Calculated properties

When Al substituting for Hf complexed with a H interstitial in ferroelectric orthorhombic hafnium oxide (charge -1, spin 1/2, about C1 symmetry, nucleus: Hf with 7 O at 2.05 to 2.23 Å, 3.44 Å from the atom with the most spin) is calculated with r2SCAN on HSE06 geometries (remark: hardly checked against measurements for such a metal; this charge is never the stable one; the electron may be partly the host's own; the orbital term is left out, and may be large; the isotropic part lacks core polarization), the ¹⁷⁷Hf isotropic hyperfine parameter a_iso is 28.3 MHz and the axial part (A∥ − A_iso)/2 of the ¹⁷⁷Hf hyperfine tensor is -0.89 MHz.

When N on O's site next to Sc on Hf's site in HfZrO4 [Pc] (polar orthorhombic phase, Hf and Zr in alternate (001) planes, charge +3, spin 1/2, on the O site with 2 Hf and 1 Zr at a mean 2.11 Å, about C1 symmetry, nucleus: Hf with 6 O at 2.05 to 2.23 Å and 1 N at 2.30 Å, 2.3 Å from the atom with the most spin) is calculated with PBEsol on HSE06 geometries (remark: the isotropic part lacks core polarization), the ¹⁷⁷Hf isotropic hyperfine parameter a_iso is -6.89 MHz and the axial part (A∥ − A_iso)/2 of the ¹⁷⁷Hf hyperfine tensor is 0.82 MHz.